Computed values

Formula  Symmetry  System  Theory  Remark  Result
4H-silicon carbide  P63mc  Ti at an interstitial site, 4H polytype, charge +4, atom: Si with 4 C at 1.77 to 2.10 Å and 1 Ti at 2.34 Å, 2.3 Å from the defect  PBEsol ΔSCF on r2SCAN geometries  such values missed their lab check; the frozen core may make Si's shifts 10 to 20% too large  Si 2p BE shift referenced to the same crystallographic site in the pristine host 2.20 eV; Si 2p BE shift referenced to the mean over Si sites in the pristine host 2.22 eV
film of Hf0.5Zr0.5O2 on SiO2-covered Si(001)  -  Si atom (bonded to 1 H at 1.60 Å and 3 Si at 2.33 to 2.35 Å; bonded to the added H; 7.0 Å into the Si from the Si/SiO2 interface at the channel's lower face) at interstitial H (charge +1; 7.8 Å into the Si from the Si/SiO2 interface at the channel's lower face) in a stack  HSE06 ΔSCF  atoms' shifts narrowly missed their lab check; one small model of the interface; the frozen core made Si's shifts 12% too large in test molecules  Si 2p BE shift vs. the same atom without the defect 1.05 eV